Calculated properties

crystal & symmetry & system & functional & result \\
\hline
Ag2 Bi1 Cu1 & Fm-3m & under 8 GPa pressure & PBE+D3(BJ) & density of states within about 0.2 eV of the Fermi level 0.339 states/eV per atom; mean Fermi velocity 7.767 10⁵ m/s \\
tetragonal BaTiO$_3$ & - & (001)-plane biaxial strain: -2% & PBE & energy relative to the unstrained cell 7.341 meV/atom; mean in-plane stress, positive in tension -4.107 GPa \\
ordered ZnSe$_{0.75}$Te$_{0.25}$ & Cm & under uniaxial strain of +1% in the [010] direction & PBE & volume 25 Å³/atom \\
Ag1 Ni1 Pd2 & F-43m & under 10 GPa pressure & r2SCAN & theoretical band gap 0.0 eV \\
Li2 Mn1 O8 V3 & P6$_3$mc & +3% [1-100]/[0001] shear strain & SCAN & net magnetic moment 0.6 μB/atom \\
Hf3CoNiSi3 & Amm2 & +1.6% biaxial strain in the (001) plane, other dimensions held & PBE & mean distance to the nearest neighbour 2.481 Å; shortest distance from Hf to its first shell of neighbours 2.715 Å; longest distance from Hf to its first shell of neighbours 3.481 Å \\
ordered Hg$_{0.5}$Zn$_{0.5}$S$_{0.5}$Se$_{0.5}$ & P3m1 & - & PET-MAD-S 1.6 (machine-learned potential) & volume 24 Å³/atom \\
Mo1 Re1 Se4 & Cm & - & r²SCAN+D3(BJ) & density 8.139 g/cm³; mean distance to the nearest neighbour 2.504 Å; lattice constant a 13.16 Å; lattice constant b 3.263 Å; lattice constant c 5.749 Å; β of the conventional cell 98.67 ° \\
Au1 In1 Se2 & P3m1 & - & PBE & density of states within about 0.2 eV of the Fermi level 0.191 states/eV per atom; mean Fermi velocity 3.781 10⁵ m/s \\
Cd1 Hg1 Te3 Zn1 & Imm2 & - & PBEsol & lowest optical phonon at the zone centre (negative if imaginary) 26.26 cm⁻¹ \\
VO4 & C2/c & - & r²SCAN+D3(BJ) & density 3.346 g/cm³; mean distance to the nearest neighbour 1.547 Å; lattice constant a 10.88 Å; lattice constant b 8.192 Å; lattice constant c 5.577 Å; β of the conventional cell 113.3 ° \\
NbTiSi2 & Cmmm & - & PET-OMAD-S (machine-learned potential) & lowest optical phonon at the zone centre (negative if imaginary) 21.97 cm⁻¹ \\